DFT results

compound; symmetry; theory; Young modulus [GPa]
AgCuHgGeTe4; I-4, no. 82; r²SCAN; 48
BaMn4Cl12; Im-3, no. 204; r2SCAN+U+rVV10; 46